Simulation summary

compound & symmetry & system & method & average volume per atom [Å³ per atom] \\
\hline
Sn2AlMn2In & P4mm & AFM, alternating (100) planes & DFT (LDA) & 18 \\